Q: What does DFT (PBEsol) give for BeTi3Zr3Ge2 (P-62m, no. 189)?
A: The cell volume per atom is 17.2 A^3/atom.